formula & space group & functional & result \\
\hline
C$_{6}$H$_{7}$Cl$_{2}$N & P$\bar{1}$ & r²SCAN+rVV10 & average electron effective mass 5.60 m₀ \\
Nb$_{6}$Co$_{16}$Si$_{7}$ G phase & - & DFT (r2SCAN) & PDOS(E$_{F}$) of niobium 4d orbitals per eV per atom of Nb 0.72; PDOS(E$_{F}$) of cobalt 3d orbitals per eV per atom of Co 0.68; PDOS(E$_{F}$) of silicon 3p orbitals per eV per atom of Si 0.18 \\
BaAuGa & P-6m2 & DFT (r2SCAN) & density of states at the Fermi energy 0.43 per eV per atom \\
TlPuSn$_{2}$Br$_{8}$ & P2/m & r²SCAN+rVV10 & distance to the convex hull 77 meV/atom; cohesive energy per atom 3.23 eV atom⁻¹; density 5.11 g/cm3; formation energy E$_{f}$ calculated with spin–orbit coupling (SOC) -1.128 eV atom⁻¹ \\
Sr$_{12}$P$_{5}$N$_{2}$ & C2/m & r²SCAN+rVV10 & density of states at the Fermi energy 0.19 per eV per atom \\
K$_{3}$NpCl$_{6}$ & P2$_{1}$/c & r²SCAN+rVV10 shifted to the HSE06 gap & refractive index in the long-wavelength limit 1.60; clamped-ion dielectric permittivity ε(∞) 2.57; index of refraction at 589 nm 1.62; long-wavelength Δn 0.017; Δn at 589 nm 0.020; Abbe no. 45 \\
La4CrOS6 & Cm & r²SCAN shifted to the HSE06 gap & refractive index in the long-wavelength limit 2.45; clamped-ion dielectric permittivity ε(∞) 5.98; index of refraction at 589 nm 2.59; long-wavelength Δn 0.043; Δn at 589 nm 0.073; direct absorption onset at α = 1 μm⁻¹ 2.17 eV \\
Sc$_{2}$ZnAl$_{9}$ & P4/mmm & DFT (r2SCAN) & real part of the dielectric function at 633 nm -17; ε″(633 nm) 39 \\
ZnVO$_{3}$ & Pnma & r²SCAN+U & average Bader volume of Zn 8.9 Å³; average Bader volume of V 6.8 Å³; average Bader volume of O 10.8 Å³ \\
Al$_{2}$CrO$_{5}$ & Cmcm & r²SCAN+U & θ$_{CW}$ 7.6 K \\
InSb$_{4}$Te$_{7}$ & P$\bar{3}$m1 & r²SCAN+rVV10 & average Bader charge of In 0.69 e; average Bader charge of Sb 0.59 e; average Bader charge of Te -0.43 e \\
Au$_{6}$Ga$_{2}$Ge & C2/m & DFT (r2SCAN) & density of states at the Fermi energy 0.30 per eV per atom \\
Sr$_{3}$WN$_{3}$ & P6$_{3}$/m & DFT (r2SCAN) & fraction of incident sunlight absorbed by an opaque specimen 78 %; T$_{vis}$ of a 10 nm film 65 %; hyperbolic bandwidth 0.09 eV; mean imaginary part of the interband dielectric function from 800 to 2500 nm 4.0 \\
CsCl-type TbZn & - & DFT (r2SCAN) & Tb–Zn nearest-neighbor distance 3.08 Å \\
NaTlCO$_{3}$ & C2/m & DFT (r2SCAN) & effective mass of holes in the b direction 0.44 m₀; c-axis hole effective mass 3.6 m₀ \\
C$_{2}$H$_{6}$NI$_{2}$ & P$\bar{1}$ & r²SCAN+rVV10 & m*$_{h}$ (14° off [10$\bar{1}$]) 0.83 m₀; hole mass 18° off the (010) normal 1.5 m₀; m*$_{h}$ (9° off [111]) 6.4 m₀ \\
HfVRh6 & P4/mmm & DFT (r2SCAN) & total DOS at the Fermi energy calculated with SOC 0.60 per eV per atom; cohesive energy with SOC 5.86 eV atom⁻¹ \\
WMo$_{2}$Fe & Cmmm & DFT (r2SCAN) & EFG V$_{zz}$ (Fe) -1.40 ×10²¹ V/m²; Fe-site field-gradient asymmetry parameter 0.88 \\
Li2CeBiS4 & P2/m & r²SCAN shifted to the HSE06 gap & direct absorption onset at α = 10 μm⁻¹ 4.85 eV; optical absorption coefficient for vertical transitions at a wavelength of 589 nm 0.00 per μm \\
CaLaZn$_{2}$Si$_{2}$ & P$\bar{3}$m1 & DFT (r2SCAN) & La 5d orbital occupancy per atom 2.4; centroid of the occupied La 5d PDOS (E$_{F}$ = 0) -2.32 eV; La 4f orbital occupancy per atom 0.2; centroid of the occupied La 4f PDOS (E$_{F}$ = 0) -1.79 eV; Zn 3d orbital occupancy per atom 9.9; centroid of the occupied Zn 3d PDOS (E$_{F}$ = 0) -7.66 eV \\
C11H15Cl2NO2 & P21 & r²SCAN+rVV10 & electron effective mass along b 2.7 m₀; electron effective mass along a 25 m₀ \\
AgSnP$_{2}$Se$_{6}$ & C2 & r²SCAN+rVV10 & density of states at the Fermi energy 0.38 per eV per atom \\
MgMn$_{2}$Se$_{3}$ & Immm & DFT (r2SCAN) & cell volume per atom 20.2 A^3/atom \\
Sr3In2As4 & C2/c & r²SCAN+rVV10 & C$_{11}$ 88.4 GPa; C$_{12}$ 21.9 GPa; C$_{13}$ 34.1 GPa; C$_{22}$ 108 GPa; C$_{23}$ 25.8 GPa; C$_{33}$ 62.2 GPa \\